DFT results

crystal; symmetry; system; method; remark; result
ScBiO3; Cc; -1.5% biaxial strain in the (100) plane; DFT (r2SCAN); -; low-frequency dielectric constant 38.7
WIr4Al5; P4/mmm, No. 123; -; optB88-vdW; doubtful: it includes the strain energy of another functional's geometry; formation energy from the elements -0.72 eV/atom
AlScZr2; Pmm2, No. 25; -; SCAN; -; "density of states within about 0.2 eV of the Fermi energy 1.198 states/eV per atom; average electron speed at the Fermi level 2.322 10⁵ m/s"
PdSnBi2; Cmmm, No. 65; -; DFT (r2SCAN); doubtful; average electron speed at the Fermi level 8.518 10⁵ m/s
Ge4SSe3; R-3m, No. 166; -; DFT-PBEsol; -; V/N 20.9 Å3/atom
orthorhombic cupric telluride; -; -; DFT (LDA); without LO-TO splitting; ω_max(Γ) 228 1/cm
Sn2GeSi5; P3m1, No. 156; -; DFT-PBEsol; -; bulk modulus 71 GPa
BaAg2P2; I4/mmm, No. 139; -; hybrid DFT (HSE06); doubtful: it includes the strain energy of another functional's geometry; formation energy from the elements -0.51 eV/atom
SrPtP; P-6m2, No. 187; -; DFT (r2SCAN); -; "density of states within about 0.2 eV of the Fermi energy 0.418 states/eV per atom; average electron speed at the Fermi level 6.521 10⁵ m/s; direction-averaged ωp 5.097 eV; in-plane Drude plasma frequency 6.145 eV; Drude plasma frequency for light polarized along c 1.553 eV; mean ρ0 × λ over crystal directions 15.48 10⁻¹⁶ Ω m²"
In4Al3PAs6; R3m; -; MACE-MPA-0 (machine-learned potential); -; bulk modulus 62 GPa
Ga2AlAs3; F222, No. 22; -; DFT (r2SCAN); -; V/N 18.6 Å3/atom
Ti2CAs; P63/mmc; -; SevenNet-0 (machine-learned potential); without LO-TO splitting; ω_max(Γ) 494 1/cm